Computed values

amorphous indium gallium zinc oxide with an atomic ratio of In:Ga:Zn = 1:2:1, O atom (neighbours Ga at 1.85 Å (which has 4 O), In at 2.10 Å (6 O), In at 2.11 Å (6 O)), defect-free quenched configuration #6, spectral broadening 1 eV, measured ZnO peak used as the energy calibration standard
functional: r2SCAN with half a core hole
remark: such values missed their lab check; a learned potential made the glass
onset energy of the oxygen K-edge NEXAFS spectrum at the 0.25 Mb level: 531.75 eV
intensity-weighted mean energy of the O K-edge absorption (528–548 eV): 538.64 eV
E$_{peak}$ (O K-edge XAS, peak 1 of 3): 533.6 eV
O K-edge absorption peak energy (2nd of 3 peaks): 534.7 eV
hν at O K-edge XAS peak 3 of 3: 538.0 eV

amorphous In-Zn-O with In:Zn = 1:5, O atom (neighbours Zn at 1.91 Å (which has 2 O), Zn at 2.00 Å (4 O), Zn at 2.09 Å (4 O), In at 2.24 Å (6 O); 2.84 Å from the defect) at an O vacancy (charge 0; the missing O was bonded to 1 In and 3 Zn; nearest metals Zn at 1.3 Å, Zn at 1.5 Å, Zn at 2.1 Å, In at 2.6 Å and In at 3.4 Å), broadened by 1 eV, energy scale aligned to the experimental peak of ZnO
functional: r2SCAN with a full core hole
remark: such values missed their lab check; a learned potential made the glass; includes a lasting rearrangement of the glass
onset energy of the oxygen K-edge NEXAFS spectrum at the 0.25 Mb level: 531.76 eV
intensity-weighted mean energy of the O K-edge absorption (528–548 eV): 538.53 eV
E$_{peak}$ (O K-edge XAS, peak 1 of 4): 533.9 eV
O K-edge absorption peak energy (2nd of 4 peaks): 536.1 eV
hν at O K-edge XAS peak 3 of 4: 540.6 eV
X-ray absorption peak energy E$_p$ (O K edge, 4th of 4 peaks): 547.0 eV

amorphous Ga-Zn-O with Ga:Zn = 1:2, O atom (neighbours Zn at 1.90 Å (which has 4 O), Zn at 1.92 Å (4 O), Zn at 1.93 Å (4 O)), defect-free quenched configuration #7, spectral broadening 1 eV, measured ZnO peak used as the energy calibration standard
functional: r2SCAN with a full core hole
remark: such values missed their lab check; a learned potential made the glass
onset energy of the oxygen K-edge NEXAFS spectrum at the 0.25 Mb level: 531.45 eV
intensity-weighted mean energy of the O K-edge absorption (528–548 eV): 538.41 eV
E$_{peak}$ (O K-edge XAS, peak 1 of 4): 533.0 eV
O K-edge absorption peak energy (2nd of 4 peaks): 534.4 eV
hν at O K-edge XAS peak 3 of 4: 536.7 eV
X-ray absorption peak energy E$_p$ (O K edge, 4th of 4 peaks): 541.3 eV

amorphous Ga-Zn-O with Ga:Zn = 5:1, mean spectrum of 64 random O atoms, without defects, with a broadening of 1 eV, energy calibration based on the measured peak position of ZnO
functional: LAK with a full core hole on r2SCAN geometries
remark: such values missed their lab check; a learned potential made the glass
onset energy of the oxygen K-edge NEXAFS spectrum at the 0.25 Mb level: 532.64 eV
intensity-weighted mean energy of the O K-edge absorption (528–548 eV): 538.81 eV
O K-edge XAS peak position (only peak): 534.8 eV

amorphous indium gallium zinc oxide with an atomic ratio of In:Ga:Zn = 1:1:2, random O atom, in the absence of defects
functional: LAK with a full core hole on r2SCAN geometries
remark: such values missed their lab check; a learned potential made the glass
O K-edge XANES onset at 0.25 Mb (mean of the 3 sites with 1 Ga and 3 Zn nearest neighbours, broadened by 1 eV, energy scale aligned to the measured ZnO peak): 532.38 eV
⟨E$_{onset}$⟩ of the O K edge (mean of 5 sites coordinated to 2 In + 1 Ga + 1 Zn, σ$_{abs}$ = 0.25 Mb, broadening 1 eV, aligned to exp. ZnO peak): 532.19 eV
O K-edge XANES onset at 0.25 Mb (mean of the 6 sites with 2 In and 2 Zn nearest neighbours, broadened by 1 eV, energy scale aligned to the measured ZnO peak): 531.62 eV
O K-edge XANES onset at 0.25 Mb (mean of the 3 sites with 3 In and 1 Zn nearest neighbours, broadened by 1 eV, energy scale aligned to the measured ZnO peak): 531.43 eV
⟨E$_{onset}$⟩ of the O K edge (mean of 7 sites coordinated to 1 In + 1 Ga + 1 Zn, σ$_{abs}$ = 0.25 Mb, broadening 1 eV, aligned to exp. ZnO peak): 531.89 eV
⟨E$_{onset}$⟩ of the O K edge (mean of 6 sites coordinated to 1 In + 1 Ga + 2 Zn, σ$_{abs}$ = 0.25 Mb, broadening 1 eV, aligned to exp. ZnO peak): 532.17 eV

amorphous In-Zn-O with In:Zn = 5:1, mean spectrum of 8 random O atoms, defect-free quenched configuration #2, spectral broadening 1 eV, measured ZnO peak used as the energy calibration standard
functional: LAK with a full core hole on r2SCAN geometries
remark: such values missed their lab check; a learned potential made the glass
onset energy of the oxygen K-edge NEXAFS spectrum at the 0.25 Mb level: 531.28 eV
intensity-weighted mean energy of the O K-edge absorption (528–548 eV): 538.36 eV
E$_{peak}$ (O K-edge XAS, peak 1 of 3): 533.4 eV
O K-edge absorption peak energy (2nd of 3 peaks): 535.9 eV
hν at O K-edge XAS peak 3 of 3: 537.8 eV

amorphous In-Zn-O with In:Zn = 2:1, O atom (neighbours In at 2.13 Å (which has 6 O), In at 2.17 Å (5 O), In at 2.18 Å (5 O), In at 2.24 Å (5 O)), defect-free quenched configuration #2, spectral broadening 1 eV, measured ZnO peak used as the energy calibration standard
functional: r2SCAN with half a core hole
remark: such values missed their lab check; a learned potential made the glass
onset energy of the oxygen K-edge NEXAFS spectrum at the 0.25 Mb level: 531.34 eV
intensity-weighted mean energy of the O K-edge absorption (528–548 eV): 538.39 eV
E$_{peak}$ (O K-edge XAS, peak 1 of 3): 533.3 eV
O K-edge absorption peak energy (2nd of 3 peaks): 539.7 eV
hν at O K-edge XAS peak 3 of 3: 545.7 eV

amorphous Ga-Zn oxide (Ga:Zn = 2:1), O atom (neighbours Ga at 1.83 Å (which has 4 O), Ga at 1.84 Å (5 O), Zn at 2.02 Å (4 O)), defect-free, quenched sample 4, 1 eV broadening, energy scale calibrated to ZnO's measured peak
functional: r2SCAN with a full core hole
remark: such values missed their lab check; a learned potential made the glass
onset energy of the oxygen K-edge NEXAFS spectrum at the 0.25 Mb level: 532.83 eV
intensity-weighted mean energy of the O K-edge absorption (528–548 eV): 538.53 eV
E$_{peak}$ (O K-edge XAS, peak 1 of 2): 535.0 eV
O K-edge absorption peak energy (2nd of 2 peaks): 536.9 eV

amorphous indium gallium zinc oxide with an atomic ratio of In:Ga:Zn = 1:4:1, O atom (neighbours Ga at 1.91 Å (which has 5 O), Ga at 1.97 Å (5 O), In at 2.12 Å (6 O)), defect-free quenched configuration #8, spectral broadening 1 eV, measured ZnO peak used as the energy calibration standard
functional: r2SCAN with half a core hole
remark: such values missed their lab check; a learned potential made the glass
onset energy of the oxygen K-edge NEXAFS spectrum at the 0.25 Mb level: 532.15 eV
intensity-weighted mean energy of the O K-edge absorption (528–548 eV): 539.02 eV
E$_{peak}$ (O K-edge XAS, peak 1 of 3): 534.2 eV
O K-edge absorption peak energy (2nd of 3 peaks): 537.8 eV
hν at O K-edge XAS peak 3 of 3: 541.7 eV

amorphous In-Ga-O with In:Ga = 3:1, O atom (neighbours Ga at 2.02 Å (which has 5 O), In at 2.08 Å (6 O), In at 2.14 Å (6 O), In at 2.64 Å (6 O)), defect-free quenched configuration #5, spectral broadening 1 eV, measured ZnO peak used as the energy calibration standard
functional: LAK with a full core hole on r2SCAN geometries
remark: such values missed their lab check; a learned potential made the glass
onset energy of the oxygen K-edge NEXAFS spectrum at the 0.25 Mb level: 531.35 eV
intensity-weighted mean energy of the O K-edge absorption (528–548 eV): 538.61 eV
E$_{peak}$ (O K-edge XAS, peak 1 of 2): 533.8 eV
O K-edge absorption peak energy (2nd of 2 peaks): 540.2 eV

amorphous Ga-Zn-O with Ga:Zn = 1:1, O atom (neighbours Ga at 1.83 Å (which has 4 O), Zn at 1.89 Å (4 O), Zn at 1.90 Å (4 O)), defect-free quenched configuration #3, spectral broadening 1 eV, measured ZnO peak used as the energy calibration standard
functional: LAK with a full core hole on r2SCAN geometries
remark: such values missed their lab check; a learned potential made the glass
onset energy of the oxygen K-edge NEXAFS spectrum at the 0.25 Mb level: 532.22 eV
intensity-weighted mean energy of the O K-edge absorption (528–548 eV): 538.56 eV
E$_{peak}$ (O K-edge XAS, peak 1 of 2): 535.7 eV
O K-edge absorption peak energy (2nd of 2 peaks): 542.0 eV

amorphous indium gallium zinc oxide with an atomic ratio of In:Ga:Zn = 1:1:4, O atom (of a hydroxyl; neighbours Zn at 2.03 Å (which has 4 O), Zn at 2.12 Å (5 O), In at 2.14 Å (5 O); H at 0.995 Å; 1.0 Å from the defect) at interstitial H (charge +1; as a hydroxyl; nearest metals Zn at 2.4 Å, Zn at 2.4 Å, Zn at 2.4 Å, Zn at 2.6 Å and In at 2.7 Å), broadened by 1 eV, energy scale aligned to the experimental peak of ZnO
functional: r2SCAN with a full core hole
remark: such values missed their lab check; a learned potential made the glass; includes a lasting rearrangement of the glass
onset energy of the oxygen K-edge NEXAFS spectrum at the 0.25 Mb level: 533.24 eV
intensity-weighted mean energy of the O K-edge absorption (528–548 eV): 539.82 eV
E$_{peak}$ (O K-edge XAS, peak 1 of 3): 536.8 eV
O K-edge absorption peak energy (2nd of 3 peaks): 540.7 eV
hν at O K-edge XAS peak 3 of 3: 545.5 eV

amorphous In-Zn-O with In:Zn = 1:2, O atom (neighbours Zn at 1.98 Å (which has 4 O), In at 2.06 Å (5 O), In at 2.10 Å (5 O); 2.53 Å from the defect) at an O vacancy (charge 0; the missing O was bonded to 2 In and 2 Zn; nearest metals In at 2.0 Å, Zn at 2.0 Å, Zn at 2.1 Å, In at 2.4 Å and Zn at 3.4 Å), broadened by 1 eV, energy scale aligned to the experimental peak of ZnO
functional: r2SCAN with half a core hole
remark: such values missed their lab check; a learned potential made the glass; it may ionize in a larger cell
onset energy of the oxygen K-edge NEXAFS spectrum at the 0.25 Mb level: 530.71 eV
intensity-weighted mean energy of the O K-edge absorption (528–548 eV): 538.09 eV
E$_{peak}$ (O K-edge XAS, peak 1 of 3): 533.0 eV
O K-edge absorption peak energy (2nd of 3 peaks): 537.0 eV
hν at O K-edge XAS peak 3 of 3: 542.1 eV

underdense amorphous InGaZnO$_4$ of density 5.53 g/cm³, O atom (of those within 4 Å) whose 1s level changes most at an O vacancy (charge +2)
functional: r2SCAN with half a core hole
remark: such values missed their lab check; a learned potential made the glass; some sites include a lasting rearrangement of the glass
O K-edge XAS onset energy averaged over 33 sites (at a cross section of 0.25 Mb, broadened by 1 eV, aligned to the experimental ZnO peak): 531.74 eV
lowest site-resolved O K-edge NEXAFS onset (33 sites, threshold of 0.25 Mb, spectra broadened by 1 eV and calibrated to the experimental peak of ZnO): 530.47 eV
photon energy at which the O K-edge absorption cross-section rises to 0.25 Mb (highest of 33 sites, 1 eV broadening, calibrated on the experimental ZnO peak): 533.23 eV
O K-edge NEXAFS onset scatter (1σ, N = 33 sites): 0.74 eV
O K-edge XANES onset at 0.25 Mb (mean of the 3 sites with 1 Ga and 3 Zn nearest neighbours, broadened by 1 eV, energy scale aligned to the measured ZnO peak): 532.40 eV
O K-edge XANES onset at 0.25 Mb (mean of the 5 sites with 2 In and 1 Ga nearest neighbours, broadened by 1 eV, energy scale aligned to the measured ZnO peak): 531.25 eV

amorphous In-Ga-O with In:Ga = 1:2, mean spectrum of 8 random O atoms, defect-free quenched configuration #2, spectral broadening 1 eV, measured ZnO peak used as the energy calibration standard
functional: r2SCAN with a full core hole
remark: such values missed their lab check; a learned potential made the glass
onset energy of the oxygen K-edge NEXAFS spectrum at the 0.25 Mb level: 531.96 eV
intensity-weighted mean energy of the O K-edge absorption (528–548 eV): 538.77 eV
O K-edge XAS peak position (only peak): 534.7 eV

amorphous Ga-Zn-O with Ga:Zn = 1:5, O atom (neighbours Zn at 1.91 Å (which has 4 O), Zn at 1.98 Å (4 O), Zn at 1.98 Å (4 O), Zn at 2.04 Å (4 O)), defect-free quenched configuration #4, spectral broadening 1 eV, measured ZnO peak used as the energy calibration standard
functional: r2SCAN with half a core hole
remark: such values missed their lab check; a learned potential made the glass
onset energy of the oxygen K-edge NEXAFS spectrum at the 0.25 Mb level: 531.62 eV
intensity-weighted mean energy of the O K-edge absorption (528–548 eV): 539.07 eV
E$_{peak}$ (O K-edge XAS, peak 1 of 3): 534.0 eV
O K-edge absorption peak energy (2nd of 3 peaks): 539.7 eV
hν at O K-edge XAS peak 3 of 3: 544.4 eV

amorphous In-Ga-O with In:Ga = 2:1, O atom (neighbours Ga at 1.88 Å (which has 5 O), Ga at 1.91 Å (5 O), In at 2.20 Å (6 O), In at 2.46 Å (6 O)), defect-free quenched configuration #7, spectral broadening 1 eV, measured ZnO peak used as the energy calibration standard
functional: r2SCAN with a full core hole
remark: such values missed their lab check; a learned potential made the glass
onset energy of the oxygen K-edge NEXAFS spectrum at the 0.25 Mb level: 532.43 eV
intensity-weighted mean energy of the O K-edge absorption (528–548 eV): 538.95 eV
E$_{peak}$ (O K-edge XAS, peak 1 of 3): 534.2 eV
O K-edge absorption peak energy (2nd of 3 peaks): 538.8 eV
hν at O K-edge XAS peak 3 of 3: 541.9 eV

amorphous In-Ga-O with In:Ga = 1:5, O atom (neighbours Ga at 1.89 Å (which has 4 O), Ga at 1.95 Å (5 O), Ga at 2.13 Å (5 O), In at 2.64 Å (6 O); 1.8 Å from the defect) at an O vacancy (charge +2; the missing O was bonded to 3 Ga; nearest metals Ga at 1.9 Å, Ga at 1.9 Å, Ga at 2.0 Å, Ga at 3.5 Å and Ga at 3.6 Å), broadened by 1 eV, energy scale aligned to the experimental peak of ZnO
functional: r2SCAN with half a core hole
remark: such values missed their lab check; a learned potential made the glass
onset energy of the oxygen K-edge NEXAFS spectrum at the 0.25 Mb level: 532.50 eV
intensity-weighted mean energy of the O K-edge absorption (528–548 eV): 538.61 eV
E$_{peak}$ (O K-edge XAS, peak 1 of 3): 534.6 eV
O K-edge absorption peak energy (2nd of 3 peaks): 538.7 eV
hν at O K-edge XAS peak 3 of 3: 541.4 eV

amorphous In-Ga-O with In:Ga = 1:1, O atom (neighbours Ga at 1.88 Å (which has 4 O), In at 2.08 Å (4 O), In at 2.13 Å (4 O); 2.35 Å from the defect) at an O vacancy (charge 0; the missing O was bonded to 3 In and 1 Ga; nearest metals In at 1.6 Å, In at 2.0 Å, Ga at 2.4 Å, In at 2.4 Å and In at 3.7 Å), broadened by 1 eV, energy scale aligned to the experimental peak of ZnO
functional: r2SCAN with half a core hole
remark: such values missed their lab check; a learned potential made the glass
onset energy of the oxygen K-edge NEXAFS spectrum at the 0.25 Mb level: 531.01 eV
intensity-weighted mean energy of the O K-edge absorption (528–548 eV): 538.48 eV
E$_{peak}$ (O K-edge XAS, peak 1 of 2): 533.5 eV
O K-edge absorption peak energy (2nd of 2 peaks): 539.4 eV

amorphous indium gallium zinc oxide with an atomic ratio of In:Ga:Zn = 2:1:3, O atom (neighbours Ga at 1.87 Å (which has 4 O), Zn at 2.03 Å (4 O), In at 2.06 Å (3 O), Zn at 2.17 Å (4 O); 3.27 Å from the defect) at an O vacancy (charge +2; the missing O was bonded to 2 In and 2 Zn; nearest metals In at 2.4 Å, In at 2.4 Å, Zn at 2.6 Å, Zn at 3.4 Å and Zn at 3.5 Å), broadened by 1 eV, energy scale aligned to the experimental peak of ZnO
functional: LAK with a full core hole on r2SCAN geometries
remark: such values missed their lab check; a learned potential made the glass
onset energy of the oxygen K-edge NEXAFS spectrum at the 0.25 Mb level: 530.75 eV
intensity-weighted mean energy of the O K-edge absorption (528–548 eV): 538.54 eV
E$_{peak}$ (O K-edge XAS, peak 1 of 4): 531.1 eV
O K-edge absorption peak energy (2nd of 4 peaks): 534.3 eV
hν at O K-edge XAS peak 3 of 4: 537.6 eV
X-ray absorption peak energy E$_p$ (O K edge, 4th of 4 peaks): 541.0 eV

amorphous indium gallium zinc oxide with an atomic ratio of In:Ga:Zn = 3:1:1, O atom (neighbours Ga at 1.84 Å (which has 4 O), In at 2.17 Å (6 O), In at 2.19 Å (6 O)), defect-free quenched configuration #8, spectral broadening 1 eV, measured ZnO peak used as the energy calibration standard
functional: LAK with a full core hole on r2SCAN geometries
remark: such values missed their lab check; a learned potential made the glass
onset energy of the oxygen K-edge NEXAFS spectrum at the 0.25 Mb level: 532.18 eV
intensity-weighted mean energy of the O K-edge absorption (528–548 eV): 537.96 eV
E$_{peak}$ (O K-edge XAS, peak 1 of 2): 534.1 eV
O K-edge absorption peak energy (2nd of 2 peaks): 536.9 eV

amorphous In-Ga-Zn oxide (In:Ga:Zn = 4:2:3), O atom (neighbours Ga at 1.86 Å (which has 4 O), Zn at 1.99 Å (4 O), In at 2.12 Å (6 O), Zn at 2.13 Å (4 O)), defect-free, quenched sample 6, 1 eV broadening, energy scale calibrated to ZnO's measured peak
functional: r2SCAN with half a core hole
remark: such values missed their lab check; a learned potential made the glass
onset energy of the oxygen K-edge NEXAFS spectrum at the 0.25 Mb level: 532.62 eV
intensity-weighted mean energy of the O K-edge absorption (528–548 eV): 538.76 eV
E$_{peak}$ (O K-edge XAS, peak 1 of 2): 538.0 eV
O K-edge absorption peak energy (2nd of 2 peaks): 542.8 eV

amorphous indium gallium zinc oxide with an atomic ratio of In:Ga:Zn = 1:3:2, O atom (of a hydroxyl; neighbours Ga at 1.91 Å (which has 5 O), Zn at 2.07 Å (5 O); H at 0.971 Å; 0.97 Å from the defect) at interstitial H (charge +1; as a hydroxyl; nearest metals Ga at 2.3 Å, Ga at 2.4 Å, Zn at 2.5 Å, Zn at 2.9 Å and Ga at 3.1 Å), broadened by 1 eV, energy scale aligned to the experimental peak of ZnO
functional: r2SCAN with half a core hole
remark: such values missed their lab check; a learned potential made the glass; includes a lasting rearrangement of the glass
onset energy of the oxygen K-edge NEXAFS spectrum at the 0.25 Mb level: 534.39 eV
intensity-weighted mean energy of the O K-edge absorption (528–548 eV): 540.23 eV
E$_{peak}$ (O K-edge XAS, peak 1 of 3): 536.7 eV
O K-edge absorption peak energy (2nd of 3 peaks): 539.7 eV
hν at O K-edge XAS peak 3 of 3: 542.1 eV

amorphous indium gallium zinc oxide with an atomic ratio of In:Ga:Zn = 3:1:2, O atom (neighbours Ga at 1.86 Å (which has 4 O), In at 2.09 Å (5 O), In at 2.13 Å (5 O)), defect-free quenched configuration #5, spectral broadening 1 eV, measured ZnO peak used as the energy calibration standard
functional: LAK with a full core hole on r2SCAN geometries
remark: such values missed their lab check; a learned potential made the glass
onset energy of the oxygen K-edge NEXAFS spectrum at the 0.25 Mb level: 531.72 eV
intensity-weighted mean energy of the O K-edge absorption (528–548 eV): 538.46 eV
E$_{peak}$ (O K-edge XAS, peak 1 of 3): 534.6 eV
O K-edge absorption peak energy (2nd of 3 peaks): 537.6 eV
hν at O K-edge XAS peak 3 of 3: 540.3 eV

amorphous In-Zn-O with In:Zn = 1:3, O atom (neighbours Zn at 2.09 Å (which has 4 O), In at 2.17 Å (6 O), In at 2.26 Å (6 O), In at 2.27 Å (6 O), Zn at 2.34 Å (4 O)), defect-free melt-quenched model 7, after rearrangement to a lower-energy configuration, 1 eV broadening, energies calibrated against the measured peak of ZnO
functional: LAK with a full core hole on r2SCAN geometries
remark: such values missed their lab check; a learned potential made the glass
onset energy of the oxygen K-edge NEXAFS spectrum at the 0.25 Mb level: 531.57 eV
intensity-weighted mean energy of the O K-edge absorption (528–548 eV): 538.24 eV
E$_{peak}$ (O K-edge XAS, peak 1 of 3): 533.1 eV
O K-edge absorption peak energy (2nd of 3 peaks): 535.9 eV
hν at O K-edge XAS peak 3 of 3: 537.7 eV

amorphous indium gallium zinc oxide with an atomic ratio of In:Ga:Zn = 4:1:1, O atom (neighbours Zn at 1.99 Å (which has 4 O), In at 2.14 Å (5 O), In at 2.23 Å (6 O), In at 2.34 Å (6 O)), defect-free quenched configuration #6, spectral broadening 1 eV, measured ZnO peak used as the energy calibration standard
functional: r2SCAN with a full core hole
remark: such values missed their lab check; a learned potential made the glass
onset energy of the oxygen K-edge NEXAFS spectrum at the 0.25 Mb level: 531.47 eV
intensity-weighted mean energy of the O K-edge absorption (528–548 eV): 538.07 eV
E$_{peak}$ (O K-edge XAS, peak 1 of 3): 533.2 eV
O K-edge absorption peak energy (2nd of 3 peaks): 536.9 eV
hν at O K-edge XAS peak 3 of 3: 538.9 eV

amorphous In-Ga-Zn oxide (In:Ga:Zn = 2:1:1), O atom (neighbours Ga at 1.80 Å (which has 4 O), In at 2.05 Å (6 O), In at 2.16 Å (6 O); 2.2 Å from the defect) at an O vacancy (charge +2; the missing O was bonded to 1 In and 2 Ga; nearest metals Ga at 2.3 Å, In at 2.5 Å, Ga at 2.6 Å, In at 3.1 Å and In at 3.6 Å), 1 eV broadening, energy scale calibrated to ZnO's measured peak
functional: LAK with a full core hole on r2SCAN geometries
remark: such values missed their lab check; a learned potential made the glass
onset energy of the oxygen K-edge NEXAFS spectrum at the 0.25 Mb level: 532.22 eV
intensity-weighted mean energy of the O K-edge absorption (528–548 eV): 538.42 eV
E$_{peak}$ (O K-edge XAS, peak 1 of 2): 534.7 eV
O K-edge absorption peak energy (2nd of 2 peaks): 545.7 eV

amorphous indium gallium zinc oxide with an atomic ratio of In:Ga:Zn = 2:2:1, O atom (neighbours Ga at 1.86 Å (which has 4 O), In at 2.10 Å (5 O), In at 2.13 Å (6 O)), defect-free quenched configuration #5, spectral broadening 1 eV, measured ZnO peak used as the energy calibration standard
functional: LAK with a full core hole on r2SCAN geometries
remark: such values missed their lab check; a learned potential made the glass
onset energy of the oxygen K-edge NEXAFS spectrum at the 0.25 Mb level: 531.68 eV
intensity-weighted mean energy of the O K-edge absorption (528–548 eV): 538.70 eV
E$_{peak}$ (O K-edge XAS, peak 1 of 4): 533.5 eV
O K-edge absorption peak energy (2nd of 4 peaks): 534.8 eV
hν at O K-edge XAS peak 3 of 4: 538.0 eV
X-ray absorption peak energy E$_p$ (O K edge, 4th of 4 peaks): 544.8 eV

amorphous indium gallium zinc oxide with an atomic ratio of In:Ga:Zn = 2:3:1, O atom (neighbours Ga at 1.82 Å (which has 5 O), Ga at 1.86 Å (5 O), In at 2.07 Å (5 O); 3.01 Å from the defect) at an O vacancy (charge 0; the missing O was bonded to 1 In and 2 Ga; nearest metals Ga at 1.6 Å, Ga at 1.6 Å, In at 2.3 Å, Ga at 3.5 Å and Ga at 3.8 Å), broadened by 1 eV, energy scale aligned to the experimental peak of ZnO
functional: r2SCAN with half a core hole
remark: such values missed their lab check; a learned potential made the glass
onset energy of the oxygen K-edge NEXAFS spectrum at the 0.25 Mb level: 531.22 eV
intensity-weighted mean energy of the O K-edge absorption (528–548 eV): 539.60 eV
E$_{peak}$ (O K-edge XAS, peak 1 of 3): 534.5 eV
O K-edge absorption peak energy (2nd of 3 peaks): 539.5 eV
hν at O K-edge XAS peak 3 of 3: 542.2 eV

amorphous indium gallium zinc oxide with an atomic ratio of In:Ga:Zn = 1:3:6, O atom (neighbours Zn at 1.88 Å (which has 3 O), Ga at 1.94 Å (4 O), Zn at 2.04 Å (4 O), Zn at 2.22 Å (4 O); 2.75 Å from the defect) at an O vacancy (charge +2; the missing O was bonded to 4 Zn; nearest metals Zn at 2.1 Å, Zn at 2.6 Å, Zn at 2.8 Å, Zn at 2.9 Å and Ga at 3.5 Å), broadened by 1 eV, energy scale aligned to the experimental peak of ZnO
functional: LAK with a full core hole on r2SCAN geometries
remark: such values missed their lab check; a learned potential made the glass
onset energy of the oxygen K-edge NEXAFS spectrum at the 0.25 Mb level: 532.03 eV
intensity-weighted mean energy of the O K-edge absorption (528–548 eV): 538.38 eV
E$_{peak}$ (O K-edge XAS, peak 1 of 3): 534.4 eV
O K-edge absorption peak energy (2nd of 3 peaks): 537.8 eV
hν at O K-edge XAS peak 3 of 3: 544.0 eV